First-principles data

WC predicts that Cs2Al2As2S in C2/m (at 4 GPa) has a calculated minimum direct band gap of 1.669 eV.
HSE06 predicts that La₂Zn₂AsSbO₂ in P4mm, no. 99 (+0.8% biaxial strain in the (001) plane) has a volume of 20.5 A^3/atom.
HSE06 predicts that Sn5GeSi3C3 in Cm has a volume of 20.3 A^3/atom.
MS2 gives Ga3Al2BAs6 in P3m1 (+1.6% biaxial strain in the (0001) plane, other dimensions held) a calculated minimum direct band gap of 0.362 eV.